crystal & symmetry & case & theory & remark & result \\
\hline
beta-PbO & Pbcm & Sb substituting for Pb, 1 in 16 & r2SCAN+rVV10 & - & unit-cell parameter a 5.873 angstrom; b 5.480 angstrom; cell parameter along the c axis 4.698 angstrom; ⟨d⟩ from the doped site to its 4 NNs 2.111 angstrom; volumetric strain based on volume per atom -1.747 % \\
FeNi3B2 & Fmm2 & (110) surface, 5.4 Å film & PBEsol & not the ground state & net magnetization 0.5 μB per atom \\
BaSrTiSnO6 & F-43m & Na substituting for Ba, 1 in 4 & LDA & doubtful & ΔE$_{sub}$ 5.0 eV \\
ordered AlSb$_{0.5}$P$_{0.5}$(11-20) slab & #160 & 8.2 Å slab & PBE+D2 & - & electron affinity (EA) 4.2 eV \\